compound & symmetry & theory & result \\
\hline
MgPtTe2 & Immm & r2SCAN+rVV10 & elastic stiffness constant C$_{11}$ 139 GPa; elastic stiffness constant C$_{12}$ 0.9 GPa; elastic stiffness constant C$_{13}$ 17.2 GPa; elastic stiffness constant C$_{22}$ 90.5 GPa; elastic stiffness constant C$_{23}$ 8.8 GPa; elastic stiffness constant C$_{33}$ 30.3 GPa \\
Fe5Ge & P-3m1 & DFT-r2SCAN & average QTAIM charge of Fe 0.08 e; average QTAIM charge of Ge -0.41 e \\
orthorhombic Br$_2$CdH$_2$Se & #36 & r2SCAN+rVV10 & conduction-band effective mass 0.35 m₀ \\
orthorhombic MnZn$_5$ & #38 & DFT-r2SCAN & plasma energy 3.63 eV; √⟨v_F²⟩ 4.24 ×10⁵ m/s; product of electrical resistivity ρ and carrier mean free path λ 17.4 ×10⁻¹⁶ Ω m²; minimum plasma frequency 3.19 eV; largest intraband plasma frequency 4.33 eV; ρλ product along the best axis 12.9 ×10⁻¹⁶ Ω m² \\
Cs2BaP2O7 & P21/c & DFT-HSE06 & theoretical VBM–CBM gap 6.47 eV \\
tetragonal ErMn$_2$Si$_2$ & #139 & DFT-r2SCAN & Fermi-level DOS projected onto Er 5d orbitals (per eV per Er atom) 0.30; Fermi-level DOS projected onto Mn 3d orbitals (per eV per Mn atom) 0.59; Fermi-level DOS projected onto Si 3p orbitals (per eV per Si atom) 0.10 \\
Mn2AlO4 & Pnma & r2SCAN+U & formation energy relative to the convex hull 95 meV per atom; crystallographic density D$_x$ 4.25 g/cm^3 \\
monoclinic BiF$_5$Sn & #15 & DFT-r2SCAN & conduction-band effective mass 0.71 m₀ \\
Ca4LaAg2 & P21/m & DFT-r2SCAN & enthalpy of formation -0.11 eV per atom \\
orthorhombic Au$_2$Sr & #74 & DFT-r2SCAN & closest Au–Au contact distance 2.77 Å; minimum strontium–gold bond distance d$_{min}$ 3.30 Å \\
tetragonal CeS$_8$Th$_3$ & #139 & DFT-r2SCAN & enthalpy of formation -2.24 eV per atom \\
monoclinic HfN$_2$Ti$_3$ & #12 & DFT-r2SCAN & Hf 5d orbital occupancy per atom 2.6; occupied Hf 5d band center relative to the Fermi level -3.71 eV; Ti 3d orbital occupancy per atom 2.7; occupied Ti 3d band center relative to the Fermi level -1.77 eV; N 2p orbital occupancy per atom 4.1; occupied N 2p band center relative to the Fermi level -5.46 eV \\
monoclinic Ba$_2$CaCuF$_{14}$Mn$_2$ & #15 & r2SCAN+U & F 2p orbital occupancy per atom 5.7; normalized first moment of the occupied F 2p projected density of states about the VBM -3.59 eV \\
triclinic Ag$_4$B$_9$Se$_9$ & #2 & DFT-r2SCAN & splitting of the top two valence bands 0.31 eV \\
triclinic AuH$_3$Pd$_6$ & #1 & DFT-r2SCAN & N(E$_F$) including spin-orbit coupling 0.30 per eV per atom \\
Pd6Zn5Si & Immm & DFT-r2SCAN & Pd 4d orbital occupancy per atom 9.5; occupied Pd 4d band center relative to the Fermi level -3.69 eV; Zn 3d orbital occupancy per atom 10; occupied Zn 3d band center relative to the Fermi level -7.69 eV; Si 3p orbital occupancy per atom 3.0; occupied Si 3p band center relative to the Fermi level -4.65 eV \\